Calculated properties

| Formula | Symmetry | Functional | Valence spin splitting [meV] | Valence spin splitting coefficient α [eV Å] | Conduction spin splitting [meV] | Conduction spin splitting coefficient α [eV Å] |
|---|---|---|---|---|---|---|
| triclinic C<sub>28</sub>H<sub>26</sub>N<sub>2</sub>Te<sub>2</sub> | P-1 | r2SCAN + spin-orbit coupling | 0.00 | 0.00 | 0.00 | 0.00 |